compound  symmetry  system  functional  result
Ir  -  under biaxial strain of +0.8% in the (111) plane  vdW-DF2  (ρλ)_ab 3.910 10⁻¹⁶ Ω m²; ρ × λ parallel to the c axis 4.020 10⁻¹⁶ Ω m²; strain energy per atom 3.380 meV atom⁻¹; average of the two in-plane principal stresses (tension taken as positive) 4.260 GPa
Al2ZnPtY  I4mm, #107  -  GGA-PBEsol  (ρλ)_ab 10.47 10⁻¹⁶ Ω m²; ρ × λ parallel to the c axis 14.47 10⁻¹⁶ Ω m²; Voigt-Reuss-Hill Poisson ratio ν_VRH 0.338; v_L (polycrystal) 4.628 km s⁻¹; transverse acoustic velocity v_T in polycrystalline form 2.290 km s⁻¹; elastic-constant Debye temperature T_D 291.2 K
PdTiGe  P-6m2, #187  -  r²SCAN  (ρλ)_ab 32.35 10⁻¹⁶ Ω m²; ρ × λ parallel to the c axis 8.947 10⁻¹⁶ Ω m²
Y2C  P-3m1, #164  -  GGA-PBEsol  (ρλ)_ab 13.57 10⁻¹⁶ Ω m²; ρ × λ parallel to the c axis 28.08 10⁻¹⁶ Ω m²
CuCdPt2  P4mm, #99  at the lattice parameters of Pt2AuCu  r²SCAN  (ρλ)_ab 7.343 10⁻¹⁶ Ω m²; ρ × λ parallel to the c axis 11.95 10⁻¹⁶ Ω m²
CuTa  P-6m2, #187  at the lattice parameters of TaAl  r2SCAN+D3(BJ)-ATM  (ρλ)_ab 12.54 10⁻¹⁶ Ω m²; ρ × λ parallel to the c axis 11.75 10⁻¹⁶ Ω m²
AgPtIn2  P4/mmm, #123  -  GGA-PBEsol  (ρλ)_ab 11.85 10⁻¹⁶ Ω m²; ρ × λ parallel to the c axis 11.64 10⁻¹⁶ Ω m²; Voigt-Reuss-Hill Poisson ratio ν_VRH 0.430; v_L (polycrystal) 3.413 km s⁻¹; transverse acoustic velocity v_T in polycrystalline form 1.195 km s⁻¹; elastic-constant Debye temperature T_D 153.6 K
WTi2  P-3m1, #164  -  r²SCAN  (ρλ)_ab 9.488 10⁻¹⁶ Ω m²; ρ × λ parallel to the c axis 4.709 10⁻¹⁶ Ω m²
In  I4/mmm, #139  -  GGA-PBEsol  (ρλ)_ab 7.309 10⁻¹⁶ Ω m²; ρ × λ parallel to the c axis 6.994 10⁻¹⁶ Ω m²
ScTe  P-6m2, #187  -  rSCAN  (ρλ)_ab 11.79 10⁻¹⁶ Ω m²; ρ × λ parallel to the c axis 13.80 10⁻¹⁶ Ω m²
Cd2Nb  P6/mmm, #191  -  r²SCAN  (ρλ)_ab 39.51 10⁻¹⁶ Ω m²; ρ × λ parallel to the c axis 11.44 10⁻¹⁶ Ω m²
NiPdSi  P4/nmm, #129  -  GGA-PBEsol  (ρλ)_ab 24.51 10⁻¹⁶ Ω m²; ρ × λ parallel to the c axis 31.01 10⁻¹⁶ Ω m²; Voigt-Reuss-Hill Poisson ratio ν_VRH 0.339; v_L (polycrystal) 5.986 km s⁻¹; transverse acoustic velocity v_T in polycrystalline form 2.957 km s⁻¹; elastic-constant Debye temperature T_D 426.7 K
PtAgCu  I4mm  on the lattice of AuAgCu  r²SCAN  (ρλ)_ab 8.314 10⁻¹⁶ Ω m²; ρ × λ parallel to the c axis 13.10 10⁻¹⁶ Ω m²
Rh2BaAs  R-3m, #166  at the lattice parameters of BaRh2Sb  r²SCAN  (ρλ)_ab 19.65 10⁻¹⁶ Ω m²
CaIrCoSi2  I-4m2  -  GGA-PBEsol  (ρλ)_ab 18.50 10⁻¹⁶ Ω m²; ρ × λ parallel to the c axis 12.24 10⁻¹⁶ Ω m²; Voigt-Reuss-Hill Poisson ratio ν_VRH 0.237; v_L (polycrystal) 5.880 km s⁻¹; transverse acoustic velocity v_T in polycrystalline form 3.454 km s⁻¹; elastic-constant Debye temperature T_D 456.7 K
Ag2LaBaSb2  P-3m1, #164  -  GGA-PBEsol  (ρλ)_ab 21.75 10⁻¹⁶ Ω m²; Voigt-Reuss-Hill Poisson ratio ν_VRH 0.280; v_L (polycrystal) 3.601 km s⁻¹; transverse acoustic velocity v_T in polycrystalline form 1.990 km s⁻¹; elastic-constant Debye temperature T_D 217.0 K
Ba-I  -  under biaxial strain of -3% in the (001) plane  r2SCAN+D3(BJ)-ATM  (ρλ)_ab 24.28 10⁻¹⁶ Ω m²; ρ × λ parallel to the c axis 21.54 10⁻¹⁶ Ω m²; strain energy per atom 5.026 meV atom⁻¹; average of the two in-plane principal stresses (tension taken as positive) -0.409 GPa
CuAgCoTi  P4mm, #99  at 6 GPa  r²SCAN  (ρλ)_ab 10.23 10⁻¹⁶ Ω m²; ρ × λ parallel to the c axis 12.16 10⁻¹⁶ Ω m²
Hf2C  P-3m1  -  GGA-PBEsol  (ρλ)_ab 11.62 10⁻¹⁶ Ω m²; ρ × λ parallel to the c axis 25.54 10⁻¹⁶ Ω m²
Ga2CuLaAg  I-4m2, #119  -  GGA-PBEsol  (ρλ)_ab 12.98 10⁻¹⁶ Ω m²; ρ × λ parallel to the c axis 9.534 10⁻¹⁶ Ω m²; Voigt-Reuss-Hill Poisson ratio ν_VRH 0.344; v_L (polycrystal) 4.149 km s⁻¹; transverse acoustic velocity v_T in polycrystalline form 2.022 km s⁻¹; elastic-constant Debye temperature T_D 252.3 K
Ru2CaGeAs  I4mm, #107  -  GGA-PBEsol  (ρλ)_ab 19.22 10⁻¹⁶ Ω m²; ρ × λ parallel to the c axis 11.78 10⁻¹⁶ Ω m²; Voigt-Reuss-Hill Poisson ratio ν_VRH 0.281; v_L (polycrystal) 5.251 km s⁻¹; transverse acoustic velocity v_T in polycrystalline form 2.897 km s⁻¹; elastic-constant Debye temperature T_D 369.2 K
SnVTi2  P4/mmm, #123  at the lattice parameters of Ti2TaSn  GGA-PBEsol  (ρλ)_ab 14.65 10⁻¹⁶ Ω m²; ρ × λ parallel to the c axis 10.83 10⁻¹⁶ Ω m²
AlAgY  P-6m2, #187  -  GGA-PBEsol  (ρλ)_ab 20.47 10⁻¹⁶ Ω m²; ρ × λ parallel to the c axis 16.44 10⁻¹⁶ Ω m²; Voigt-Reuss-Hill Poisson ratio ν_VRH 0.270; v_L (polycrystal) 4.871 km s⁻¹; transverse acoustic velocity v_T in polycrystalline form 2.735 km s⁻¹; elastic-constant Debye temperature T_D 328.8 K
AlNi2W  P4/mmm, #123  -  r2SCAN+rVV10  (ρλ)_ab 5.702 10⁻¹⁶ Ω m²; ρ × λ parallel to the c axis 9.771 10⁻¹⁶ Ω m²
AgCu2B  R3m, #160  at the lattice parameters of Pd2AgB  r²SCAN  (ρλ)_ab 9.536 10⁻¹⁶ Ω m²; ρ × λ parallel to the c axis 12.37 10⁻¹⁶ Ω m²
Mo2NbTa3  P4/mmm, #123  -  GGA-PBEsol  (ρλ)_ab 5.387 10⁻¹⁶ Ω m²; ρ × λ parallel to the c axis 8.521 10⁻¹⁶ Ω m²; Voigt-Reuss-Hill Poisson ratio ν_VRH 0.368; v_L (polycrystal) 4.763 km s⁻¹; transverse acoustic velocity v_T in polycrystalline form 2.175 km s⁻¹; elastic-constant Debye temperature T_D 285.4 K
ZnIrNb  P-6m2, #187  -  r²SCAN  (ρλ)_ab 11.18 10⁻¹⁶ Ω m²; ρ × λ parallel to the c axis 6.801 10⁻¹⁶ Ω m²
Sc2GeSe  R-3m  on the lattice of Sc2GeS  GGA-PBEsol  (ρλ)_ab 23.97 10⁻¹⁶ Ω m²; ρ × λ parallel to the c axis 39.60 10⁻¹⁶ Ω m²
Al3RuHf2  R-3m, #166  -  GGA-PBEsol  (ρλ)_ab 13.93 10⁻¹⁶ Ω m²; ρ × λ parallel to the c axis 10.04 10⁻¹⁶ Ω m²; Voigt-Reuss-Hill Poisson ratio ν_VRH 0.257; v_L (polycrystal) 5.468 km s⁻¹; transverse acoustic velocity v_T in polycrystalline form 3.126 km s⁻¹; elastic-constant Debye temperature T_D 406.6 K
Zr2C  R-3m, #166  -  r²SCAN  (ρλ)_ab 12.29 10⁻¹⁶ Ω m²; ρ × λ parallel to the c axis 26.39 10⁻¹⁶ Ω m²
SrZn2GaSi  I4mm  -  GGA-PBEsol  (ρλ)_ab 16.38 10⁻¹⁶ Ω m²; ρ × λ parallel to the c axis 28.05 10⁻¹⁶ Ω m²; Voigt-Reuss-Hill Poisson ratio ν_VRH 0.203; v_L (polycrystal) 4.929 km s⁻¹; transverse acoustic velocity v_T in polycrystalline form 3.008 km s⁻¹; elastic-constant Debye temperature T_D 371.1 K
AuVHf2  P4/mmm, #123  at the lattice parameters of Ti2VAu  GGA-PBEsol  (ρλ)_ab 7.467 10⁻¹⁶ Ω m²; ρ × λ parallel to the c axis 8.960 10⁻¹⁶ Ω m²